Computed values

1. InAlPSb [No. 25], ε_biax = +1.5% in the (010) plane, all other strains zero: DFT (r2SCAN) mean distance to the closest neighbouring atom 2.557 Å, shortest center-to-vertex distance in the In coordination polyhedron 2.614 Å, first-shell In bond distance (max.) 2.798 Å
2. BaFe2P2I2 [No. 71]: DFT (PBEsol) first-shell P bond distance (max.) 2.091 Å
3. TaNb5AsP5 [Cm]: PET-MAD-S 1.6 (machine-learned potential) (remark: without LO-TO splitting) ω_max(Γ) 382 cm-1
4. löllingite-type RuAs2, biaxially strained by +2.4% in the (001) plane: DFT (PBE) calculated minimum direct band gap 0.728 eV
5. CaBe2CS [No. 156], biaxially strained by +1.2% in the (0001) plane: SevenNet-l3i5 (machine-learned potential) E_strain 2.553 meV per atom, ⟨σ∥⟩ (tension positive) 2.545 GPa
6. RbBiO3 [No. 221]: PW91 (remark: doubtful) electronic density of states near the Fermi level (within about 0.2 eV) 0.500 states/eV per atom
7. ordered In0.5Ga0.5N [No. 156], P3m1 ordering, 12% unlike pairs: DFT (PBE) (remark: doubtful: it includes the strain energy of another functional's geometry) E_form -0.08 eV atom⁻¹
8. CdAl [No. 227]: DFT-LDA lowest optical phonon frequency at Γ (imaginary shown as negative) 103.8 cm-1
9. SrNdV2O5 [P4/mmm]: r2SCAN+rVV10 (remark: doubtful) electronic density of states near the Fermi level (within about 0.2 eV) 0.584 states/eV per atom
10. Ga3AsSb2 [I-4m2], -2.4% uniaxial strain along [001]: DFT (r2SCAN) E_strain 3.450 meV per atom, σ (uniaxial, tension positive) -1.609 GPa
11. CaGeCO [No. 160]: SevenNet-0 (machine-learned potential) (remark: doubtful: it relaxed to a cell whose proportions differ from the given one's by over 8%) V/N 17.3 Å³ per atom
12. Sc2PCl [No. 69], at a pressure of 3 GPa: SCAN electronic density of states near the Fermi level (within about 0.2 eV) 0.628 states/eV per atom
13. Eu8CoAl3 [No. 186]: PBE+U maximum site-projected spin moment 6.830 Bohr magnetons
14. LaFe4B4 [No. 86]: DFT (PBE) maximum site-projected spin moment 0.090 Bohr magnetons
15. MgZnGa4O8 [F-43m]: SevenNet-0+D3(BJ) (machine-learned potential) shear modulus (VRH average) 65.72 GPa, modulus of elasticity (Hill average) 174.8 GPa, elastic tensor component C11 221.0 GPa, elastic tensor component C12 146.2 GPa, elastic tensor component C44 95.81 GPa, isotropic Poisson ratio (VRH) 0.330
16. LaYTa2O8 [No. 5]: DFT (PBEsol) hole effective mass (harmonic mean over directions) 2.002 m_e, shear modulus (VRH average) 68.45 GPa, modulus of elasticity (Hill average) 178.6 GPa, isotropic Poisson ratio (VRH) 0.305, polycrystalline longitudinal elastic wave velocity vl 5.603 km s⁻¹
17. LiPSe2 [No. 8], at the lattice parameters of LiAsSe2: DFT (PBE) calculated band gap 0.25 eV
18. NbFe6Pb6 [No. 191]: vdW-DF-cx (remark: doubtful: it includes the strain energy of another functional's geometry) E_form 0.49 eV atom⁻¹
19. TaWN2 [P-6m2], -0.75% biaxial strain in the (10-10) plane: DFT (PBE) electronic density of states near the Fermi level (within about 0.2 eV) 0.403 states/eV per atom, mean carrier speed at the Fermi energy 5.708 10⁵ m/s
20. VPt2Se4Te2 [No. 164], at a pressure of 4 GPa: PBE+D3(BJ) a 3.770 Å, c-axis lattice parameter 14.96 Å, density ρ 9.125 g/cm3, mean distance to the closest neighbouring atom 2.560 Å, shortest center-to-vertex distance in the Se coordination polyhedron 2.546 Å, first-shell Se bond distance (max.) 2.550 Å
21. TaNbMoSi6 [No. 17], P2221 ordering, 100% unlike pairs: PET-OMat-S (machine-learned potential) shear modulus (VRH average) 134.0 GPa, modulus of elasticity (Hill average) 324.8 GPa, maximum zone-centre vibrational frequency of the computational cell 417.4 cm-1, energy relative to the P2 ordering 0.455 meV per atom
22. rock-salt HfN [No. 225]: DFT (PBEsol) (remark: without LO-TO splitting) ω_max(Γ) 512 cm-1
23. WO2, atomically thin sheet: DFT (PBEsol) mean distance to the closest neighbouring atom 2.040 Å, thickness d from the bottommost to the topmost atom 2.466 Å, a 2.815 Å, average of the 3 shortest interatomic distances from the O site 2.040 Å
24. ReMoO6 [No. 123], -2% strain applied along the [100] axis: DFT (PBEsol) electronic density of states near the Fermi level (within about 0.2 eV) 0.154 states/eV per atom, σ (uniaxial, tension positive) -13.73 GPa